DFT results

Compound & Space group & Case & Functional & Remark & Result \\
\hline
monoclinic HfO2 & P21/c & Sc on Hf's site next to interstitial H, charge +1, spin 1/2, about C1 symmetry & PBEsol on HSE06 geometries & - & integrated spin density summed over all H sites 0.00 electrons; integrated spin density summed over all Hf sites -0.04 electrons; integrated spin density summed over all O sites 1.05 electrons; integrated spin density summed over all Sc sites -0.01 electrons \\
A-lanthanum(III) oxide & - & Y-H pair (Y$_{La}$–H$_{i}$), spin-1/2 center with charge 0, near-Cs symmetry & DD-PBE0 on HSE06 geometries & this charge is never the stable one & integrated spin density summed over all H sites 0.64 electrons; integrated spin density summed over all La sites 0.00 electrons; integrated spin density summed over all O sites 0.36 electrons; integrated spin density summed over all Y sites 0.00 electrons \\